DFT results

r2SCAN+U run on LiFeAl4O8 [F-43m] finished: calculated E_gap = 2.5 eV
HSE06 run on SnBa3S [R3c, No. 161] finished: calculated E_gap = 1.0 eV
r2SCAN+rVV10 run on Ag2Au2SiSe4 [C2] finished: calculated E_gap = 0.6 eV
HSE06 run on Tl2Si2O5 [R32, No. 155] finished: calculated E_gap = 4.1 eV
GW (G0W0@r2SCAN) run on Tl2Mg2(SO4)3 [P213], start: r²SCAN finished: calculated E_gap = 8.0 eV
r2SCAN run on Al14Zn3Ta2Si [P4/mmm, No. 123] finished: calculated E_gap = 0.0 eV
r2SCAN run on ZnCaSrP2 [Cmc21, No. 36] finished: calculated E_gap = 0.6 eV
r2SCAN run on D03 CoFe3 finished: calculated E_gap = 0.0 eV